oxygen interstitial near the interface between orthorhombic Hf0.5Zr0.5O2(100) and amorphous SiO2, 0.4 Å into the orthorhombic Hf0.5Zr0.5O2 from interface 1, bonded to 1 Hf + 2 O at charge +2, bonded to 1 Hf + 1 Si + 1 Zr at charge -2
functional: HSE
remark: one site in one model; its depth differs with its charge; this method missed its lab check; includes rebonding
vertical +2 → +1 transition level above the valence band maximum of orthorhombic Hf0.5Zr0.5O2: 5.51 eV
relaxation energy after the vertical transition from charge +2 to +1: 4.17 eV
mass-weighted structural difference between the equilibrium geometries in charge states +2 and +1: 9.6 amu^½ Å

missing oxygen atom near the interface of o-Hf0.5Zr0.5O2(100) on a-Al2O3, 0.1 Å into the amorphous Al2O3 from interface 2, at a site bonded to 2 Al + 1 Hf + 1 Zr
functional: HSE
remark: one site in one model; a metastable level; this method missed its lab check; includes rebonding
vertical +1 → 0 transition level above the valence band maximum of orthorhombic Hf0.5Zr0.5O2: 5.51 eV
relaxation energy after the vertical transition from charge +1 to 0: 1.46 eV
vertical 0 → +1 transition level above the valence band maximum of orthorhombic Hf0.5Zr0.5O2: 2.29 eV
relaxation energy after the vertical transition from charge 0 to +1: 1.77 eV
mass-weighted structural difference between the equilibrium geometries in charge states +1 and 0: 5.7 amu^½ Å